Simulation summary

Q: What does r2SCAN with HSE06's shift give for amorphous silicon zirconium calcium oxynitride (Si0.73Zr0.14Ca0.13O1.68N0.126) (remark: a learned potential made the glass)?
A: The calculated Tauc gap is 5.41 eV and the refractive index n at λ = 633 nm is 1.641.

Task: estimate the r2SCAN with HSE06's shift result for amorphous As–Te–Se–S (43 at.% As, 30 at.% Te, 17 at.% Se and 10 at.% S) (remark: a learned potential made the glass; this method failed a lab check: Tauc gap, between like materials).
Answer: calculated Tauc gap 1.02 eV

Q: What does r2SCAN with HSE06's shift give for amorphous Hf0.73Y0.27Ox (remark: a learned potential made the glass)?
A: The calculated Tauc gap is 5.54 eV and the refractive index n at λ = 633 nm is 2.057.

Q: What does r2SCAN with HSE06's shift give for amorphous Ta77Y23 oxide (remark: a learned potential made the glass)?
A: The calculated Tauc gap is 4.76 eV and the refractive index n at λ = 633 nm is 2.091.

Task: estimate the r2SCAN with HSE06's shift result for amorphous aluminum silicon yttrium oxynitride (Al0.8Si0.12Y0.08O0.796N0.509) (remark: a learned potential made the glass).
Answer: calculated Tauc gap 4.59 eV and refractive index n at λ = 633 nm 1.866

Task: estimate the r2SCAN with HSE06's shift result for amorphous hafnium silicon oxynitride (Hf0.92Si0.08O1.66N0.226) (remark: a learned potential made the glass).
Answer: calculated Tauc gap 4.31 eV and refractive index n at λ = 633 nm 2.154

Task: estimate the r2SCAN with HSE06's shift result for amorphous silicon aluminum oxynitride (Si0.66Al0.34O1.073N0.505) (remark: a learned potential made the glass).
Answer: calculated Tauc gap 5.43 eV and refractive index n at λ = 633 nm 1.720

Task: estimate the r2SCAN with HSE06's shift result for amorphous silicon aluminum zirconium boron oxynitride (Si0.52Al0.29Zr0.1B0.09O1.408N0.268) (remark: a learned potential made the glass).
Answer: calculated Tauc gap 4.79 eV and refractive index n at λ = 633 nm 1.712

Q: What does r2SCAN with HSE06's shift give for amorphous AlNbOx (Al:Nb = 76:24) (remark: a learned potential made the glass)?
A: The calculated Tauc gap is 4.31 eV and the refractive index n at λ = 633 nm is 1.850.

Q: What does r2SCAN with HSE06's shift give for amorphous Ta72Si20Ti8 oxide (remark: a learned potential made the glass)?
A: The calculated Tauc gap is 4.68 eV and the refractive index n at λ = 633 nm is 1.979.

Q: What does r2SCAN with HSE06's shift give for amorphous Al0.43Si0.38Zr0.1B0.09Ox (remark: a learned potential made the glass)?
A: The calculated Tauc gap is 5.91 eV and the refractive index n at λ = 633 nm is 1.652.

Q: What does r2SCAN with HSE06's shift give for amorphous Ta0.71Al0.17Y0.12Ox (remark: a learned potential made the glass)?
A: The calculated Tauc gap is 4.83 eV and the refractive index n at λ = 633 nm is 1.987.

Q: What does r2SCAN with HSE06's shift give for amorphous Ge–Sb–Se (35 at.% Ge, 26 at.% Sb and 39 at.% Se) (remark: a learned potential made the glass; this method failed a lab check: Tauc gap, between like materials)?
A: The calculated Tauc gap is 0.533 eV.

Q: What does r2SCAN with HSE06's shift give for amorphous SiSrOx (Si:Sr = 86:14) (remark: a learned potential made the glass)?
A: The calculated Tauc gap is 6.86 eV and the refractive index n at λ = 633 nm is 1.526.

Task: estimate the r2SCAN with HSE06's shift result for amorphous HfTiAlOx (Hf:Ti:Al = 78:17:5) (remark: a learned potential made the glass).
Answer: calculated Tauc gap 4.37 eV and refractive index n at λ = 633 nm 2.153

Task: estimate the r2SCAN with HSE06's shift result for amorphous Si67B33 oxynitride with 18% N (remark: a learned potential made the glass).
Answer: calculated Tauc gap 5.85 eV and refractive index n at λ = 633 nm 1.552

Task: estimate the r2SCAN with HSE06's shift result for amorphous germanium-antimony-selenium (10 at.% Ge, 60 at.% Sb and 30 at.% Se) (remark: a learned potential made the glass; this method failed a lab check: Tauc gap, between like materials).
Answer: calculated Tauc gap 0.353 eV

Task: estimate the r2SCAN with HSE06's shift result for amorphous Bi0.53Zr0.38Nb0.09Ox (remark: a learned potential made the glass).
Answer: calculated Tauc gap 3.59 eV and refractive index n at λ = 633 nm 2.303

Task: estimate the r2SCAN with HSE06's shift result for amorphous Ge–Si–Se (22 at.% Ge, 28 at.% Si and 50 at.% Se) (remark: a learned potential made the glass; this method failed a lab check: Tauc gap, between like materials).
Answer: calculated Tauc gap 1.49 eV

Q: What does r2SCAN with HSE06's shift give for amorphous TiSrTaOx (Ti:Sr:Ta = 80:13:7) (remark: a learned potential made the glass)?
A: The calculated Tauc gap is 4.21 eV and the refractive index n at λ = 633 nm is 2.308.

Q: What does r2SCAN with HSE06's shift give for amorphous Hf0.55Y0.45Ox (remark: a learned potential made the glass)?
A: The calculated Tauc gap is 5.46 eV and the refractive index n at λ = 633 nm is 2.052.

Task: estimate the r2SCAN with HSE06's shift result for amorphous Ta0.49Al0.37Hf0.14Ox (remark: a learned potential made the glass).
Answer: calculated Tauc gap 4.75 eV and refractive index n at λ = 633 nm 1.989

Q: What does r2SCAN with HSE06's shift give for amorphous aluminum strontium lanthanum oxynitride (Al0.62Sr0.25La0.13ON0.25) (remark: a learned potential made the glass)?
A: The calculated Tauc gap is 4.33 eV and the refractive index n at λ = 633 nm is 1.846.

Q: What does r2SCAN with HSE06's shift give for amorphous AlYOx (Al:Y = 66:34) (remark: a learned potential made the glass)?
A: The calculated Tauc gap is 5.75 eV and the refractive index n at λ = 633 nm is 1.788.